| Crystal | Symmetry | Functional | Result |
|---|---|---|---|
| CaCuAsO₄ | Imma | r²SCAN | second-order elastic constant C11 133 GPa; second-order elastic constant C12 57.2 GPa; second-order elastic constant C13 63.5 GPa; second-order elastic constant C22 95.7 GPa; second-order elastic constant C23 65.7 GPa; second-order elastic constant C33 260 GPa |
| CaMg2(SO4)3 | P63/m | r²SCAN | second-order elastic constant C11 73.5 GPa; second-order elastic constant C12 -10.4 GPa; second-order elastic constant C13 36.0 GPa; second-order elastic constant C33 146 GPa; second-order elastic constant C44 41.4 GPa |
| Sc₃ZrC₂Te₂ | P3m1 | r²SCAN | second-order elastic constant C11 202 GPa; second-order elastic constant C12 59.0 GPa; second-order elastic constant C13 73.4 GPa; second-order elastic constant C33 212 GPa; second-order elastic constant C44 82.8 GPa; second-order elastic constant C14 -1.8 GPa |
| CuAuS | Cmcm | r²SCAN | second-order elastic constant C44 24.8 GPa; second-order elastic constant C55 3.0 GPa; second-order elastic constant C66 6.9 GPa |
| LaMgZn₁₀ | Pmmm | r²SCAN | second-order elastic constant C44 23.3 GPa; second-order elastic constant C55 37.0 GPa; second-order elastic constant C66 55.7 GPa |
| Mg₃Mn₄S₈ | C2/m | r²SCAN | second-order elastic constant C11 130 GPa; second-order elastic constant C12 43.3 GPa; second-order elastic constant C13 40.2 GPa; second-order elastic constant C22 130 GPa; second-order elastic constant C23 41.5 GPa; second-order elastic constant C33 130 GPa |
| Na₂Mn₃O₇ | P-1 | r²SCAN+U | second-order elastic constant C44 65.6 GPa; second-order elastic constant C55 33.2 GPa; second-order elastic constant C66 67.9 GPa; second-order elastic constant C14 -7.0 GPa; second-order elastic constant C15 12.2 GPa; second-order elastic constant C16 10.6 GPa |
| AgZnPS4 | Pna21 | r²SCAN | second-order elastic constant C44 20.7 GPa; second-order elastic constant C55 17.5 GPa; second-order elastic constant C66 23.6 GPa |
| Sc₆C₂AsSe₃ | C2/m | r²SCAN | second-order elastic constant C11 193 GPa; second-order elastic constant C12 46.5 GPa; second-order elastic constant C13 63.0 GPa; second-order elastic constant C22 210 GPa; second-order elastic constant C23 67.2 GPa; second-order elastic constant C33 192 GPa |
| LaNiRhIn | Pmma | r²SCAN | second-order elastic constant C44 42.5 GPa; second-order elastic constant C55 2.8 GPa; second-order elastic constant C66 61.7 GPa |
| C₁₀H₈CdCl₂N₂ | Pban | r²SCAN+rVV10 | second-order elastic constant C44 1.0 GPa; second-order elastic constant C55 1.9 GPa; second-order elastic constant C66 0.7 GPa |
| NdEr3S6 | P21/m | r²SCAN | second-order elastic constant C46 -0.3 GPa |